Computed values

## rhombohedral bismuth(III) selenide, Cl interstitial
DD-RSH-CAM results
remark: a lower state may be missing; the guest may have taken a host atom's site; spin-orbit coupling matters here, and is left out; this method missed its lab check
transition level above valence band (+1/-1): 0.35 eV
transition level below conduction band (+1/-1): 0.40 eV

## ordered GeSe0.25S0.75 (P-1, no. 2), substitutional B impurity at the Ge site, ordered alloy, Wyckoff position 2i with 2 S and 1 Se neighbors at an average distance of 2.47 Å
G0W0@r2SCAN + r2SCAN+rVV10 relaxation energies results
remark: a lower state may be missing; not converged with the cell's size; not checked against measurements
transition level above valence band (+1/-1): 1.20 eV

## orthorhombic tantalum(V) nitride, substitutional Bi impurity at the Ta site, 4c site, 6-fold coordinated by nitrogen, average site–N distance 2.08 Å
DD-RSH-CAM results
remark: spin-orbit coupling matters here, and is left out
transition level above valence band (+4/0): 0.71 eV
transition level below conduction band (+4/0): 1.60 eV
transition level above valence band (0/-2): 1.45 eV
transition level below conduction band (0/-2): 0.86 eV

## monoclinic ZrO2 (P21/c), As on O's site, on the O site with 3 Zr neighbours at a mean 2.09 Å, net spin 1 μB at charge +6 and 0 μB at charge +5, in a metastable form at charge +5
r2SCAN meta-GGA results
remark: it has rearranged away from the named sites; one charge is never the lowest (negative U); an unsure charge correction; this method missed its lab check
transition level above valence band (+6/+5): 0.38 eV
transition level below conduction band (+6/+5): 3.77 eV

## bixbyite indium(III) oxide, substitutional As impurity at the O site, total spin moment of 0 μB in the +5 charge state and 1 μB in the +4 charge state, with a metastable structure in the +5 charge state
r2SCAN meta-GGA results
remark: it has rearranged away from the named sites; one charge is never the lowest (negative U); an unsure charge correction; this method missed its lab check
transition level above valence band (+5/+4): 0.69 eV
transition level below conduction band (+5/+4): 0.98 eV

## alpha-Al2O3 (R-3c), La on Al's site next to Zn on Al's site, in its lowest form at each charge
r2SCAN meta-GGA results
remark: not checked against measurements
transition level above valence band (0/-1): 1.09 eV
pressure coefficient of the transition level's height above the valence band (0/-1): 5 meV/GPa
pressure coefficient of the transition level's depth below the conduction band (0/-1): 44 meV/GPa

## alpha-quartz SiO2 (P3221), C on O's site next to interstitial Na, in its lowest form at each charge
HSE06 hybrid DFT results
remark: not checked against measurements
transition level above valence band (0/-1): 4.33 eV
pressure coefficient of the transition level's height above the valence band (0/-1): 1 meV/GPa
pressure coefficient of the transition level's depth below the conduction band (0/-1): 104 meV/GPa

## zinc-blende Si0.5Ge0.5, P–vacancy defect pair (P_{Si}–v_{Ge}), atomically ordered alloy, net magnetization 1 μB/cell (q = 0), 0 μB/cell (q = -1)
HISS results
remark: the same atoms are lower as another defect; this method missed its lab check
transition level above valence band (0/-1): 0.75 eV
transition level below conduction band (0/-1): 0.60 eV

## diamond (carbon), Mo on a lattice site, most favourable atomic arrangement for each defect charge
r2SCAN meta-GGA results
transition level above valence band (0/-1): 3.53 eV
pressure coefficient of the transition level's height above the valence band (0/-1): 1 meV/GPa
pressure coefficient of the transition level's depth below the conduction band (0/-1): 4 meV/GPa

## ordered In0.25Al0.75P (P-43m, no. 215), substitutional Sn impurity at the P site, alloy with an ordered atomic arrangement
HSE06 hybrid DFT results
remark: the host's gap may be too narrow; not checked against measurements
transition level above valence band (+1/0): 0.55 eV
transition level below conduction band (+1/0): 1.86 eV
transition level above valence band (0/-1): 1.07 eV
transition level below conduction band (0/-1): 1.34 eV

## added Ni atom in a-Nb2O5, average of the lowest-energy sites of the cells
DD-PBE0 on r2SCAN geometries results
remark: not checked against measurements; a learned potential made the glass; charge or spin leaves the guest in some cells; an electronic state is unsure
transition level above valence band (+1/0): 4.00 eV

## ordered Ga0.25Al0.75P (P-43m, no. 215), substitutional Ru impurity at the Al site, alloy with an ordered atomic arrangement
DD-RSH-CAM results
remark: less sure for a partly filled d or f shell
transition level above valence band (+1/0): 1.10 eV
transition level below conduction band (+1/0): 1.36 eV
transition level above valence band (0/-1): 1.77 eV
transition level below conduction band (0/-1): 0.69 eV